Calculated properties

Ta2Mo2O11 (R-3m, #166) by r²SCAN+D4 → bulk modulus B 53 GPa
ScZrN2 (R-3m, #166) by DFT-r2SCAN → bulk modulus B 237 GPa